Simulation summary

| Crystal | Space group | Case | Theory | Remark | Conduction-band effective mass [m_e] | experimental value |
|---|---|---|---|---|---|---|
| Lu2Si2O7 | Fd-3m | -1% uniaxial strain along [110] | MS2 | doubtful | 1.75 | - |
| manganese tin sulfide (MnSnS2) | C2/m | - | DFT-PBE | doubtful: the gap is so narrow that the bands may be inverted | 0.35 | - |
| B1 NaI | - | +1% biaxial strain in the (111) plane, other dimensions held | DFT-PBE | - | 0.28 | - |
| 14H-SiC | - | - | DFT-PBE | - | 0.47 | SiC (phase not stated): electron mass 0.6 m_e |
| rubidium copper selenide (Rb5CuSe3) | P-62m | +1% biaxial strain in the (11-20) plane | DFT-PBE | - | 0.22 | - |
| Rb12IClBr10 | C2/m | at 1.5 GPa | DFT (r2SCAN) | - | 0.32 | - |
| magnesium zinc oxide (Mg2ZnO3) | P-6m2 | -0.5% biaxial strain in the (0001) plane | DFT (LDA) | - | 0.29 | - |
| ScSi2NbO8 | I-4m2 | +3.6% biaxial strain in the (001) plane | RPBE | doubtful | 2.42 | - |